Computed values

AgPdZn2 [P2/m] | PBEsol | mass density: 9.751 g/cm^3 | mean distance to the closest neighbouring atom: 2.658 Å | average distance d_avg from Ag to the 12 nearest atoms: 2.755 Å | average distance d_avg from Pd to the 12 nearest atoms: 2.755 Å
Hf3TiO8 [Immm] | PBE | mass density: 8.075 g/cm^3 | mean distance to the closest neighbouring atom: 2.028 Å | unit cell dimension a: 6.329 Å | lattice constant b: 6.797 Å | lattice parameter c: 6.801 Å | average distance d_avg from Ti to the 6 nearest atoms: 2.004 Å
hexagonal Nb3CN2 [P6322] | PBEsol | mass density: 8.342 g/cm^3 | mean distance to the closest neighbouring atom: 2.200 Å | unit cell dimension a: 5.188 Å | lattice parameter c: 5.444 Å | average distance d_avg from N to the 6 nearest atoms: 2.201 Å | average distance d_avg from C to the 6 nearest atoms: 2.199 Å
monoclinic In2AlAsSb2 [Cm] | PBE | mass density: 4.982 g/cm^3 | mean distance to the closest neighbouring atom: 2.665 Å | unit cell dimension a: 16.63 Å | lattice constant b: 4.481 Å | lattice parameter c: 10.69 Å | conventional unit cell angle β: 105.7 degrees
Al2Ga3As3Sb2 [R3m] | PBE | mass density: 4.639 g/cm^3 | mean distance to the closest neighbouring atom: 2.526 Å | unit cell dimension a: 4.200 Å | lattice parameter c: 51.42 Å | average distance d_avg from Ga to the 4 nearest atoms: 2.584 Å | average distance d_avg from Al to the 4 nearest atoms: 2.557 Å
orthorhombic TaNbN2 [Imm2] | PBEsol | mass density: 11.76 g/cm^3 | mean distance to the closest neighbouring atom: 2.207 Å | average distance d_avg from N to the 6 nearest atoms: 2.219 Å
monoclinic Al3N2As [Cm] | PBE | mass density: 3.708 g/cm^3 | mean distance to the closest neighbouring atom: 2.007 Å | average distance d_avg from As to the 4 nearest atoms: 2.433 Å
cubic ScGa3N4 [Pm-3m] | PBEsol | mass density: 6.465 g/cm^3 | mean distance to the closest neighbouring atom: 2.151 Å | unit cell dimension a: 4.303 Å | average distance d_avg from Sc to the 6 nearest atoms: 2.151 Å | average distance d_avg from Ga to the 6 nearest atoms: 2.151 Å
NaLiSi4N6 [Cm] | PBEsol | mass density: 3.058 g/cm^3 | mean distance to the closest neighbouring atom: 1.798 Å | unit cell dimension a: 5.417 Å | lattice constant b: 9.387 Å | lattice parameter c: 4.834 Å | conventional unit cell angle β: 90.11 degrees
monoclinic Pt4SiGe3 [Pm] | PBE | mass density: 12.91 g/cm^3 | mean distance to the closest neighbouring atom: 2.490 Å | unit cell dimension a: 5.802 Å | lattice constant b: 3.697 Å | lattice parameter c: 6.155 Å | conventional unit cell angle β: 90.17 degrees
monoclinic Al3In5N8 [Cm] | PBE | mass density: 5.768 g/cm^3 | mean distance to the closest neighbouring atom: 1.987 Å | unit cell dimension a: 11.82 Å | lattice constant b: 6.786 Å | lattice parameter c: 5.508 Å | conventional unit cell angle β: 90.27 degrees
Nb3Co5Ni3 [Cm] | PBE | mass density: 9.060 g/cm^3 | mean distance to the closest neighbouring atom: 2.536 Å | unit cell dimension a: 8.181 Å | lattice constant b: 3.687 Å | lattice parameter c: 9.476 Å | conventional unit cell angle β: 106.0 degrees